crystal & symmetry & case & theory & remark & result \\
\hline
NNb & P$\bar{6}$m2 & V_Nb–C complex, C in 1-fold N coordination, displaced host N, vacancy-formation cost included, C sourced from CH$_{4}$ → H$_{2}$ release, removed Nb to elemental Nb & RPBE on rescaled r2SCAN geometries & not checked against measurements & solution energy without ZPE correction 7.34 eV; solution energy E$_{sol}$ with r²SCAN ZPE 6.83 eV \\
N$_{3}$Ta$_{4}$ & I4/mmm & In-for-N substitution (In$_{N}$), B1-derived structure with ordered vacancies, energetically preferred inequivalent site & optB86b-vdW on r2SCAN geometries & not checked against measurements & E$_{sol}$(In) vs. bulk In and N$_{2}$ 10.45 eV \\
B$_{2}$Ti & P6/mmm & Mn-for-Ti substitution (Mn$_{Ti}$), chemical-potential range limited by precipitation of the pure elements or by vacancies forming spontaneously, without other compounds as competing phases & r2SCAN & not checked against measurements; may not be converged with the cell's size & defect formation energy of dissolved Mn, Ti-rich chemical potentials, bulk Mn reference 2.95 eV; defect formation energy of dissolved Mn, B-rich chemical potentials, bulk Mn reference -0.41 eV \\
Ir & Fm$\bar{3}$m & substitutional Sb atom (Sb$_{Ir}$) & r2SCAN & not checked against measurements & solution energy of Sb relative to bulk Sb 1.18 eV \\
ZrSi2 & Cmcm & Re on Si's site, the lowest of the inequivalent sites, rich limits set by the pure elements or spontaneous vacancies, ignoring other compounds & RPBE on r2SCAN geometries & not checked against measurements & defect formation energy of dissolved Re, Zr-rich chemical potentials, bulk Re reference 1.31 eV; defect formation energy of dissolved Re, Si-rich chemical potentials, bulk Re reference 2.14 eV \\
Nb$_{2}$N (niobium subnitride) & P-31m & gold substitutional on nitrogen, most stable of the symmetry-inequivalent sites & r2SCAN & not checked against measurements & E$_{sol}$(Au) vs. bulk Au and N$_{2}$ 8.07 eV \\
Mo$_{3}$Si & Pm$\bar{3}$n & Cu-for-Si substitution (Cu$_{Si}$), chemical-potential range limited by precipitation of the pure elements or by vacancies forming spontaneously, without other compounds as competing phases & RPBE on r2SCAN geometries & not checked against measurements & defect formation energy of dissolved Cu, Mo-rich chemical potentials, bulk Cu reference 0.20 eV; defect formation energy of dissolved Cu, Si-rich chemical potentials, bulk Cu reference 1.43 eV \\
RuSi & Pm$\bar{3}$m & Na-for-Si substitution (Na$_{Si}$) & optB86b-vdW on r2SCAN geometries & not checked against measurements; may not be converged with the cell's size & dissolution energy of Na with elemental bulk Na and Si as reference states 1.35 eV \\
Si$_{2}$Ta & P6$_{2}$22 & Hf-for-Ta substitution (Hf$_{Ta}$), chemical-potential range limited by precipitation of the pure elements or by vacancies forming spontaneously, without other compounds as competing phases & optB86b-vdW on r2SCAN geometries & not checked against measurements & defect formation energy of dissolved Hf, Ta-rich chemical potentials, bulk Hf reference -0.16 eV; defect formation energy of dissolved Hf, Si-rich chemical potentials, bulk Hf reference -1.52 eV \\
AlOs & Pm$\bar{3}$m & V_Al–P complex, P coordinated by 8 Os and 6 Al, vacancy formation energy included, P from PH$_{3}$ releasing H$_{2}$, removed Al referenced to elemental Al & r2SCAN+rVV10 on rescaled r2SCAN geometries & not checked against measurements & solution energy without ZPE correction 0.16 eV; solution energy E$_{sol}$ with r²SCAN ZPE -0.04 eV \\
NZr & Fm$\bar{3}$m & Os-for-Zr substitution (Os$_{Zr}$), chemical-potential range limited by precipitation of the pure elements or by vacancies forming spontaneously, without other compounds as competing phases & PBEsol on r2SCAN geometries & not checked against measurements & defect formation energy of dissolved Os, Zr-rich chemical potentials, bulk Os reference 5.66 eV; defect formation energy of dissolved Os, N-rich chemical potentials, bulk Os reference 2.69 eV \\
an extra W atom in amorphous Ta3N5 & - & charge +6, Fermi level at mid-gap, mean over cells' lowest sites & HSE06 on r2SCAN geometries & not checked against measurements; a learned potential made the glass; the glass settled further in some cells & solution energy referenced to the isolated W atom -12.67 eV \\
Sn atom dissolved interstitially in amorphous Mo$_{2}$C & - & largest interstitial voids as initial sites, relaxed, arithmetic mean over sites & RPBE on r2SCAN geometries & not checked against measurements; a learned potential made the glass & solution energy referenced to bulk Sn 2.25 eV \\
Au & Fm$\bar{3}$m & F–vacancy complex, vacancy creation plus F insertion from a F$_{2}$ gas reservoir, F–Au coordination number 12 & PBEsol on rescaled r2SCAN geometries & not checked against measurements; it has a very soft mode at the vacancy, so its vibrations are rough & solution energy E$_{sol}$ with r²SCAN ZPE -0.67 eV \\
a-C:H (36% H) containing one added Sn atom & - & q = 0, average of the lowest-energy sites of the cells & r2SCAN+rVV10 on r2SCAN geometries & not checked against measurements; the glass is a bond-switching model & solution energy referenced to bulk Sn 1.32 eV; solution energy referenced to the isolated Sn atom -2.07 eV \\
Ni2Si & Pnma & Pd on Ni's site, the lowest of the inequivalent sites, rich limits set by the pure elements or spontaneous vacancies, ignoring other compounds & PBEsol on r2SCAN geometries & not checked against measurements & defect formation energy of dissolved Pd, Ni-rich chemical potentials, bulk Pd reference 0.19 eV; defect formation energy of dissolved Pd, Si-rich chemical potentials, bulk Pd reference -0.74 eV \\
MoSi$_{2}$ & I4/mmm & V_Si–P complex, 5 Mo and 9 Si around the P atom, energy to form the vacancy counted, P2 gas as the P source, removed Si placed in a pure Si reservoir & r2SCAN & not checked against measurements; vacancy energies converge slowly with the cell's size in this crystal & solution energy without ZPE correction -0.67 eV; heat of solution with zero-point correction -0.64 eV \\
RuTi & Pm$\bar{3}$m & O in an interstitial position (O$_{i}$), lowest-energy site, O coordinated by 2 Ru and 4 Ti, relative to gas-phase O$_{2}$ & PBEsol on rescaled r2SCAN geometries & not checked against measurements & solution energy without ZPE correction -1.52 eV; solution energy E$_{sol}$ with r²SCAN ZPE -1.49 eV \\
interstitial Ir in organosilicate glass (SiCOH), CH3/Si = 1/3 & - & defect charge +2, E$_{F}$ at mid-gap, mean over cells (lowest-energy site in each) & DD-PBE0 on r2SCAN geometries & not checked against measurements; the glass is a bond-switching model; this method may prefer other sites & solution energy referenced to the isolated Ir atom 0.56 eV \\
HfN & Fm$\bar{3}$m & Fe in an interstitial position (Fe$_{i}$) & PBEsol on r2SCAN geometries & not checked against measurements; it pushes an atom of N off its site & solution energy of Fe relative to bulk Fe 6.97 eV \\
MoC & P-6m2 & W on Mo's site, rich limits set by the pure elements or spontaneous vacancies, ignoring other compounds & optB86b-vdW on r2SCAN geometries & not checked against measurements & defect formation energy of dissolved W, Mo-rich chemical potentials, bulk W reference -0.04 eV; defect formation energy of dissolved W, C-rich chemical potentials, bulk W reference -0.49 eV \\
TaN & P-62m & Cd on Ta's site, the lowest of the inequivalent sites, rich limits set by the pure elements or spontaneous vacancies, ignoring other compounds & r2SCAN & not checked against measurements; may not be converged with the cell's size & defect formation energy of dissolved Cd, Ta-rich chemical potentials, bulk Cd reference 4.33 eV; defect formation energy of dissolved Cd, N-rich chemical potentials, bulk Cd reference 1.63 eV \\
titanium interstitial in hydrogenated SiCN glass, 39 at.% hydrogen & - & defect charge +2, E$_{F}$ at mid-gap, mean over cells (lowest-energy site in each) & HSE06 on r2SCAN geometries & not checked against measurements; the glass is a bond-switching model; the glass settled further in some cells; this method may prefer other sites & solution energy referenced to the isolated Ti atom -2.55 eV \\
AlRh & Pm$\bar{3}$m & Au-for-Al substitution (Au$_{Al}$) & optB86b-vdW on r2SCAN geometries & not checked against measurements & dissolution energy of Au with elemental bulk Au and Al as reference states 2.29 eV \\
Ru2Al3 & I4/mmm & B trapped at a vacancy of Ru, B next to 4 Ru and 1 Al, one Al atom moved from its own site to a site of Ru, including the vacancy's formation, B taken from α-rhombohedral B, removed Ru referred to the pure element & RPBE on rescaled r2SCAN geometries & not checked against measurements & solution energy without ZPE correction 2.17 eV \\
CTi & Fm$\bar{3}$m & Os-for-Ti substitution (Os$_{Ti}$) & optB86b-vdW on r2SCAN geometries & not checked against measurements & dissolution energy of Os with elemental bulk Os and Ti as reference states 3.15 eV \\
AlMo$_{3}$ & Pm$\bar{3}$n & Sb-for-Mo substitution (Sb$_{Mo}$), chemical-potential range limited by precipitation of the pure elements or by vacancies forming spontaneously, without other compounds as competing phases & optB86b-vdW on r2SCAN geometries & not checked against measurements & defect formation energy of dissolved Sb, Mo-rich chemical potentials, bulk Sb reference 2.52 eV; defect formation energy of dissolved Sb, Al-rich chemical potentials, bulk Sb reference 2.22 eV \\
amorphous In2O3 & - & one H2O molecule, at one cell's lowest site, centred 1.82 Å from the nearest atom of the undisturbed glass, closest contact H to O 1.30 Å & r2SCAN+rVV10 & not checked against measurements; a learned potential made the glass; for the intact gas, which may also react with the glass; a lower site may be missing & solution energy E$_{sol}$ (gas-phase reference, negative = bound) -0.03 eV; ΔZPE of dissolution 0.04 eV \\
ZrC & Fm-3m & Zn on C's site & RPBE on r2SCAN geometries & not checked against measurements & dissolution energy of Zn with bulk Zn and diamond as reference states 3.06 eV \\
CoSi$_{2}$ & Fm$\bar{3}$m & Re-for-Co substitution (Re$_{Co}$) & r2SCAN & not checked against measurements & dissolution energy of Re with elemental bulk Re and Co as reference states 2.22 eV \\
Ta2N & P-31m & K on Ta's site & PBEsol on r2SCAN geometries & not checked against measurements & dissolution energy of K with elemental bulk K and Ta as reference states 5.32 eV \\
Rh atom dissolved interstitially in amorphous MgAl$_{2}$O$_{4}$ & - & defect charge -1, E$_{F}$ at mid-gap, mean over cells (lowest-energy site in each) & PBEsol on r2SCAN geometries & not checked against measurements; a learned potential made the glass & solution energy referenced to bulk Rh 3.93 eV; solution energy referenced to the isolated Rh atom -2.74 eV \\